Computed values

Formula; Symmetry; Case; Functional; Remark; Formation enthalpy [eV]
WMo5N3; P3m1; neutral N vacancy (site 3 of 3), 36-atom cell, from the pure elements; HSE06; doubtful: it includes the strain energy of another functional's geometry; 1.40